Compound & System & Method & Remark & E$_t$ − E$_v$ (0/-1), a-InGaZnO$_4$ [eV] \\
\hline
In_Si near the a-SiO$_2$/a-InGaZnO$_4$ interface & d = 5.5 Å from interface 1 into a-SiO$_2$, local coordination 4 × O & HISS & one site in one model; the same calculation in HSE06 missed its lab check & 1.33 \\